CoGa3Sc3Sn2 (P-62m) by r2SCAN => V/N 18.9 Å³ per atom
AlAs2Ga5P4 (Cm) by PET-OMat-S (machine-learned potential) => V/N 21.8 Å³ per atom